Calculated properties

Task: estimate the r2SCAN+rVV10 result for ML GaSe on a CuZn(110) electrode.
Answer: unrelaxed work of separation 0.339 J/m², spacing 3.17 Å, work function of the contact 4.83 eV and change of vacuum level on adding the sheet -0.533 eV

Task: estimate the r2SCAN+rVV10 result for ML PbI2 on a Ta2Se electrode.
Answer: unrelaxed work of separation 0.236 J/m², spacing 3.47 Å, work function of the contact 3.75 eV and change of vacuum level on adding the sheet 0.0549 eV

Q: What does r2SCAN+rVV10 give for monolayer HfSe2 on In(101)?
A: The unrelaxed work of separation is 0.470 J/m², the spacing is 3.08 Å, the work function of the contact is 3.92 eV and the change of vacuum level on adding the sheet is 0.942 eV.

Task: estimate the r2SCAN+rVV10 result for ML MoSSe (Se side down) on a Zr(10-10) electrode.
Answer: unrelaxed work of separation 1.69 J/m², spacing 2.28 Å, work function of the contact 3.92 eV and change of vacuum level on adding the sheet 1.19 eV

Q: What does r2SCAN+rVV10 give for ML WSSe (S side down) on a Zr(10-10) electrode (remark: the sheet didn't stay whole)?
A: The unrelaxed work of separation is 1.99 J/m², the spacing is 2.07 Å, the work function of the contact is 3.91 eV and the change of vacuum level on adding the sheet is 0.197 eV.

Task: estimate the r2SCAN+rVV10 result for ML GaS on an IrTe2 electrode.
Answer: unrelaxed work of separation 0.253 J/m², spacing 3.46 Å, work function of the contact 5.11 eV and change of vacuum level on adding the sheet -0.329 eV

Q: What does r2SCAN+rVV10 give for ML WSSe (S side down) on a CoSi2(110) electrode?
A: The unrelaxed work of separation is 0.573 J/m², the spacing is 2.83 Å, the work function of the contact is 5.04 eV and the change of vacuum level on adding the sheet is -1.08 eV.

Task: estimate the r2SCAN+rVV10 result for monolayer InSe on W(111) (remark: the sheet didn't stay whole).
Answer: unrelaxed work of separation 3.61 J/m², spacing 1.70 Å, work function of the contact 4.22 eV and change of vacuum level on adding the sheet 0.943 eV